Computed values

When an O atom (bonded to 1 In, 2 Ga and 1 Zn at 1.87 to 2.59 Å) in amorphous InGaZnO4 of low density (5.53 g/cm³) (defect-free, quenched sample 8) is calculated with r²SCAN (remark: such values missed their lab check; a learned potential made the glass), the C_Q (e²qQ/h) of ¹⁷O is 4.03 MHz and the quadrupole asymmetry parameter η is 0.29. When the Al_Si–Cuᵢ complex in low quartz (silicon dioxide) (charge +1, spin 1/2, about C1 symmetry, nucleus: Si with 4 O at 1.59 to 1.64 Å, 2.8 Å from the atom with the most spin) is calculated with r2SCAN on HSE06 geometries, the Voronoi atomic spin population ρ is 0.001 electrons.